* C12H6N2O2S (space group P21/c), at 2 GPa: r2SCAN+D3(BJ) theoretical smallest direct gap 2.326 eV
* Bi2O2Se (space group I4/mmm): N12 onset of strong absorption (10 per μm) 1.691 eV, reflectance at 589 nm 40.58 %, refractive index at 589 nm 4.314, extinction coefficient at 589 nm 0.895, refractive index at 193 nm 1.177, extinction coefficient at 193 nm 1.757